[TASK] C2F3N (Cmc21), at a pressure of 3 GPa (remark: doubtful): hole mass (harmonic mean over directions) = 6.011 m_e